MnRh₂Cd₄ (P4/mmm, no. 123) was studied in HSE06 hybrid DFT, where its cell volume per atom equals 18.9 Å3/atom.
Within PBEsol+SOC, Pu₃Cd (P4mm, no. 99) is found to have a net magnetization of 0.00 Bohr magnetons per atom.